Calculated properties

Task: estimate the DFT-HSE06 result for a (110) film of PtAuGa2 (about 9 Å thick (on the ordered crystal's own axes)).
Answer: calculated VBM–CBM gap 0.00 eV